First-principles data

[GW (G0W0 from r²SCAN)] monoclinic La₂Se₃ [C2/c, No. 15]: calculated energy gap = 3.08 eV; vs experimental value: La2Se3 (I-43d): band gap = 2.3 eV
[optB88-vdW] hexagonal NiSn [P6₃/mmc, No. 194]: density of states within about 0.2 eV of the Fermi energy = 0.550 states/eV per atom, mean Fermi velocity ⟨v_F⟩ = 6.792 10⁵ m/s